{"formula": "PVZr", "sg": "I4/mmm", "xc": "r2SCAN+D3(BJ)-ATM", "theoretical band gap [eV]": 0.00}
{"formula": "Sc₂SeTe", "sg": "P-6m2", "case": "+3% strain applied along the [0001] axis", "xc": "LDA", "volume [Å³/atom]": 21.5}
{"formula": "In₄N₃P", "sg": "P-43m", "xc": "r2SCAN", "remark": "without LO-TO splitting", "top optical phonon [cm-1]": 500}
{"formula": "AuCsHgTe₂", "sg": "Cmme", "xc": "r2SCAN", "energy of formation [eV/atom]": -0.57}
{"formula": "Ag₂Ga₂La", "sg": "I4/mmm", "xc": "SOGGA11", "energy of formation [eV/atom]": -0.43}
{"formula": "lanthanum yttriate (LaYO₃)", "sg": "P2₁/m", "xc": "r2SCAN", "energy relative to the Pnma structure [meV/atom]": 80.75}
{"formula": "Zr3Ti3Ge2As", "sg": "P-62m", "case": "-1% biaxial strain in the (0001) plane", "xc": "r2SCAN+D3(BJ)", "volume [Å³/atom]": 17.5}
{"formula": "Ba₃O₉SrTa₂", "sg": "P-3m1", "case": "+2.4% (10-10) biaxial strain, out-of-plane dimension fixed", "xc": "HSE06", "remark": "without LO-TO splitting", "top optical phonon [cm-1]": 824}